r2SCAN predicts that a neutral palladium vacancy defect (site 4 of 5) in intermetallic ScNbPd14 (P4/mmm, No. 123) (32-atom cell) has a N(E) within ~0.4 eV of E_F of 0.886 states/eV per atom.

N12 predicts that a neutral silver-on-platinum antisite defect in intermetallic Y2PtAg (P4/mmm, No. 123) (32-atom cell) has a N(E) within ~0.4 eV of E_F of 0.724 states/eV per atom.

v2-sregTM gives a neutral carbon-on-silicon antisite defect (site 1 of 2) in MoSi2C3 (P63mc, No. 186) (48-atom cell) a N(E) within ~0.4 eV of E_F of 0.308 states/eV per atom.

r2SCAN+rVV10 predicts that intermetallic Mg5Pd (P31m, No. 157) has a N(E) within ~0.4 eV of E_F of 0.364 states/eV per atom.